Computed values

amorphous gallium-zinc oxide (1:5 Ga:Zn), Zn atom (bonded to 3 O; to 4 O without the defect; 1.70 Å from the defect) at an O vacancy (charge 0; the missing O was bonded to 2 Ga and 1 Zn; nearest metals Ga at 1.4 Å, Ga at 1.6 Å, Zn at 1.7 Å, Zn at 3.3 Å and Zn at 3.4 Å) by HSE06 on r2SCAN geometries (remark: such values missed their lab check; a learned potential made the glass) => QCC C_Q for Zn-67 21.0 MHz
single Cu adatom on a single pseudomorphic layer of Al on Ru(0001) by transition-state theory on RPBE with r2SCAN+rVV10's prefactor (remark: not checked against measurements; the added element's arrangement is assumed) => adatom hop rate per path along the easy diffusion direction at 25 °C 7.9e+10 s⁻¹